Calculated properties

According to GGA-PBE, L12 Ni3Ge [Pm-3m] (at 8 GPa) has a mean Fermi velocity of 1.607 10⁵ m/s.